Calculated properties

Formula; Space group; Case; Method; Result
monoclinic Pd2Pb2SeS; P2_1; 4/4 SL; MACE-MPA-0 (machine-learned potential); cell volume per atom 22.3 Å3/atom
hexagonal TiSe; P-6m2; -; WC; theoretical energy gap 0.00 eV
orthorhombic MnFeIr4Co2; Pmmm; 1/1 SL; SevenNet-0 (machine-learned potential); cell volume per atom 12.7 Å3/atom
rhombohedral Cs2Pb2AsP; R3m; 1/1 SL; LAK; CBM effective mass 0.67 mₑ
tetragonal ScSeF; P4/nmm; -; HISS+SOC; CBM effective mass 0.43 mₑ
SrCaCo4Ga4; P2/c; 2 + 2 superlattice; DFT (r2SCAN); "average distance between Sr and its 18 nearest neighbours 3.320 Å; average distance between Ca and its 18 nearest neighbours 3.300 Å"
hexagonal AuB2; P6/mmm; -; hybrid DFT (HSE06); theoretical energy gap 0.00 eV
orthorhombic NbVMoAl; Ama2; -; DFT (r2SCAN); formation energy per atom -0.20 eV/atom
monoclinic BaSrIn2Sn2H2; Pm; 1/1 SL; PBEsol+D3(BJ); theoretical energy gap 0.32 eV
Na2TiAlTe4; P-3m1; 1 + 1 superlattice; MACE-MPA-0 (machine-learned potential); cell volume per atom 27.3 Å3/atom
monoclinic Fe3CoPd2; P2/m; -; DFT (PBEsol); "density of electronic states g(E) within roughly 0.4 eV on either side of the Fermi level 0.710 states/eV per atom; near-EF spin polarization -46.00 %; largest atomic spin magnetic moment 2.821 μ_B"
trigonal Zr2Sn2S5Se2Te; P3m1; 4/4 SL; HSE06+D3(BJ); theoretical energy gap 0.00 eV